Within DFT-r2SCAN, BaAlGeH (P3m1, trigonal) (-0.75% uniaxial strain along [0001]) is found to have an energy relative to the unstrained cell of 0.333 meV/atom and a uniaxial stress, positive in tension of -0.489 GPa.